Computed values

| formula | space group | system | method | remark | result |
|---|---|---|---|---|---|
| PtV5 | Cmmm | - | HISS | without LO-TO splitting | highest-frequency Γ mode without LO–TO splitting 329 cm^-1 |
| Pb3SnS8 | R-3 | - | DFT (LDA) | doubtful: it includes the strain energy of another functional's geometry | mixing energy relative to PbS2 and SnS2 in the Pa-3 structure -0.855 meV atom⁻¹ |
| Hf2GaN | R3m | at 7.5 GPa | DFT-HSE06 | - | electronic DOS in a window of about ±0.2 eV centered on the Fermi energy 0.285 states/eV per atom; Fermi velocity averaged over the Fermi surface 6.069 10⁵ m/s |
| YInGa2N4 | I-4 | -2.4% biaxial strain in the (001) plane | DFT-r2SCAN | - | out-of-plane strain ε_⊥ for the (001) orientation 3.678 % |
| delafossite CuLaO2 | - | +2.4% biaxial strain in the (0001) plane | DD-r2SCANH | - | computed band-gap energy 4.45 eV |
| PtLi5 | P4/mmm | - | DFT-HSE06 | - | computed band-gap energy 0.00 eV |
| Mg2Pd2Sn | Immm | - | BEEF-vdW | - | electronic DOS in a window of about ±0.2 eV centered on the Fermi energy 0.451 states/eV per atom |
| Sn2SeTe | Pmmn | - | SevenNet-l3i5 (machine-learned potential) | - | ΔH_f -0.32 eV atom⁻¹ |